GaP:Sn (F-43m, N_Sn = 3.9×10²⁰ cm⁻³, 1.56% of Ga sites), periodically doped with neutral impurities, r2SCAN cell parameters from before doping, excluding SOC by LAK on r2SCAN geometries (remark: not checked against measurements) → Fermi level above the conduction band edge (undoped host with as many electrons in rigid bands) 0.138 eV, density of states at the Fermi level (undoped host with as many electrons in rigid bands) 4.5e+21 per eV per cm³
Zn2SnO4 (P4122) with substitutional Sb_Zn on 3.12% of Zn sites, 7.7×10²⁰ /cm³, periodic supercell, dopant charge state q = 0, site next to 4 O, undoped r2SCAN cell parameters, site point group 2, SOC not included by LAK on r2SCAN geometries (remark: not checked against measurements) → Fermi level above the conduction band edge (undoped host with as many electrons in rigid bands) 0.945 eV, density of states at the Fermi level (undoped host with as many electrons in rigid bands) 1.5e+21 per eV per cm³